DFT results

crystal  space group  system  functional  remark  binding energy of one added H atom [eV]  volume that one added H atom takes up [Å³]  change of the cell's net moment with one H atom added [μB]
orthorhombic PdInSb  Aem2  hydrogen in an interstitial position  DFT (r2SCAN)  -  -0.82  7.5  0.00
cubic Lu6Zr21C26  Fm-3m  hydrogen in an interstitial position  DFT (r2SCAN)  -  1.53  -0.8  -0.94
rhombohedral Ni16GaSi31  R3m  hydrogen in an interstitial position  DFT (r2SCAN)  -  -1.00  5.7  0.00
TlPb7Te8  Fm-3m  interstitial H  r2SCAN+rVV10  -  -0.56  15.7  0.00
C11b FeAl2  -  hydrogen in an interstitial position  DFT (r2SCAN)  -  -0.71  3.3  1
monoclinic ordered BeGe0.5Si0.5As2  Pc  hydrogen in an interstitial position  r2SCAN+rVV10  -  -1.67  1.1  0.00
LiPr2SbO6  P21/c  interstitial H  DFT (r2SCAN)  4f moments left out  -1.86  14.2  1
cubic TiIr2Zn  Fm-3m  hydrogen in an interstitial position  DFT (r2SCAN)  -  -1.00  4.3  0.00
tetragonal Y5Pd2Au  I4/mcm  hydrogen in an interstitial position  DFT (r2SCAN)  -  1.19  0.3  -1.36
cubic praseodymium hexaboride  Pm-3m  hydrogen in an interstitial position  DFT (r2SCAN)  4f moments left out  -1.58  3.4  0.00
CrCo6Be5  Cmmm  interstitial H  DFT (r2SCAN)  -  -0.29  2.3  0.00
hexagonal KCo2Al9  P6/mmm  hydrogen in an interstitial position  DFT (r2SCAN)  -  0.25  3.7  0.00
TiVMoN3  P-6  interstitial H  DFT (r2SCAN)  -  -0.84  2.1  0.00
orthorhombic FeCo2Si3  P212121  hydrogen in an interstitial position  DFT (r2SCAN)  -  -0.99  0.9  -3.9
tetragonal PrCuAl3  I4mm  hydrogen in an interstitial position  DFT (r2SCAN)  4f moments left out  -0.24  1.8  0.00
hexagonal Nd7Pt3  P63mc  hydrogen in an interstitial position  DFT (r2SCAN)  4f moments left out  0.87  6.4  1.23